Simulation summary

YNiC2 (Amm2) (r2SCAN structure, axes a < b < c) was studied in DFT (r2SCAN) (remark: the lattice has imaginary phonons at 295 K in one or more functionals), where its average Fermi velocity equals 4.43 ×10⁵ m/s.
Ni3Sn (Pmmn) (r2SCAN structure, axes a < c < b) was studied in DFT (r2SCAN), where its average Fermi velocity equals 4.29 ×10⁵ m/s.
CuCo2S4 (Fd-3m) (r2SCAN structure) was studied in DFT (r2SCAN), where its average Fermi velocity equals 2.61 ×10⁵ m/s.
Within r2SCAN with spin–orbit coupling, Ca6Cu2Sn7 (C2/m) (r2SCAN structure, axes b < c < a) is found to have an average Fermi velocity of 7.32 ×10⁵ m/s.
Within hybrid DFT (HSE06), PtTl2 (I4/mcm) (r2SCAN structure) is found to have an average Fermi velocity of 9.76 ×10⁵ m/s.
rock-salt HfN (r2SCAN structure) was studied in DFT-PBEsol, where its average Fermi velocity equals 11.3 ×10⁵ m/s.
Pt3Ga (I4/mcm) (r2SCAN structure) was studied in r2SCAN with spin–orbit coupling (remark: the lattice has imaginary phonons at 295 K in one or more functionals), where its average Fermi velocity equals 3.93 ×10⁵ m/s.
Within DFT-PBEsol, YAuSn (P63mc) (r2SCAN structure) is found to have an average Fermi velocity of 5.25 ×10⁵ m/s.
YCu (Pm-3m) (r2SCAN structure) was studied in LAK, where its average Fermi velocity equals 6.64 ×10⁵ m/s.
ZrPd (Cmcm) (r2SCAN structure, axes a < c < b) was studied in hybrid DFT (HSE06) (remark: the lattice has imaginary phonons at 295 K in one or more functionals), where its average Fermi velocity equals 5.22 ×10⁵ m/s.
LaNi2B2C (I4/mmm) (r2SCAN structure) was studied in r2SCAN with spin–orbit coupling, where its average Fermi velocity equals 5.24 ×10⁵ m/s.
Within r2SCAN with spin–orbit coupling, Sr3Hg2 (P4/mbm) (r2SCAN structure) (remark: a lower, magnetic state may exist) is found to have an average Fermi velocity of 3.46 ×10⁵ m/s.